- ordered AlP$_{0.5}$As$_{0.5}$ (R3m): LDA direction-averaged hole mass m$_{h}$ (harmonic mean) 0.282 m_e, Voigt–Reuss–Hill shear modulus 45.90 GPa, modulus of elasticity (Hill average) 115.9 GPa, elastic stiffness constant C$_{11}$ 151.2 GPa, elastic stiffness constant C$_{12}$ 50.85 GPa
- InGaZnO4 (R3m), +3% uniaxial strain along [0001], other dimensions held: PBE direction-averaged hole mass m$_{h}$ (harmonic mean) 1.042 m_e